First-principles data

Within PBE0-D3(BJ)//ωB97X-D3(BJ), the gas-phase ion-pair formation e⁻ + Si(NH2)2 → Si(NH2)⁺ + NH2⁻ + e⁻ (remark: not checked against measurements) is found to have an E$_{th}$ (thermochemical, 0 K) of 10.56 eV.